First-principles data

When HfO2: monoclinic HfO2 with 1 O and 3 H added, in charge state −1, structure 9beda6 is calculated with PBEsol, the relative energy (starting structure = 0) is -1.65 eV. We ran PBEsol on Si: silicon with 1 Li and 1 H added, and 1 Si removed, in charge state −2, structure 27f4e6 and found that its relative energy (starting structure = 0) is -0.64 eV. When SiC: 4H-SiC with 2 Al and 3 C added, and 2 Si removed, in charge state −1, structure 78f1b0 is calculated with DFT (r2SCAN), the relative energy (starting structure = 0) is -0.60 eV. When the GaAs supercell with 1 extra As, 1 extra Zn, 1 extra H and 2 missing Ga (net charge −2, structure 293294) is calculated with DFT (r2SCAN), the relative energy (starting structure = 0) is -1.15 eV.